Computed values

silver subfluoride (Ag2F) (space group P-3m1) by GGA-PBEsol => DOS within ~0.2 eV of E_F 0.120 states/eV per atom